Computed values

formula	symmetry	theory	remark	formation enthalpy [eV/atom]	experiment
monoclinic CdZn5STe5	Cm	PET-OMAD-S (machine-learned potential)	-	-0.43	-
tetragonal Mn5NiSn2N2	I4/mmm	WC	doubtful: it includes the strain energy of another functional's geometry	-0.21	-
monoclinic HfMoSn2S8	C2/m	PET-OMat-S (machine-learned potential)	-	-0.67	-
orthorhombic Mg2La3Zn	Cmmm	PET-OMat-S (machine-learned potential)	-	-0.18	-
tetragonal Rb2CdBr4	I4/mmm	DFT (PBEsol)	-	-1.49	-
trigonal Sr2H2O2ClBr	P3m1	SevenNet-0 (machine-learned potential)	-	-2.15	-
hexagonal Ba2CuZnGe2	P-6m2	PET-OMAD-S (machine-learned potential)	-	-0.42	-
tetragonal VCoGa2	P4/mmm	DFT (PBEsol)	-	-0.26	-
FeGaSi	F-43m	rSCAN	doubtful: a missing or small moment may come from starting with too little spin, or none	0.13	-
Ga3AlP2Sb2	Amm2	DFT (r2SCAN)	-	-0.33	-
orthorhombic InS	Pnnm	DFT (LDA)	-	-0.65	formation enthalpy -138.1 kJ/mol (298.15 K)
Y3InS6	R3	DFT (LDA)	-	-1.84	-
tetragonal Hf3Sc3Ru4Ga2	I4/mmm	WC	doubtful: it includes the strain energy of another functional's geometry	-0.67	-
monoclinic ordered Tl2S0.5Se0.5	C2/m	rVV10	-	-0.37	-
Ag7Sn	Fm-3m	hybrid DFT (HSE06)	-	-0.01	-
monoclinic ordered Cd0.75Hg0.25Te	Pm	TM	doubtful: it includes the strain energy of another functional's geometry	-0.26	-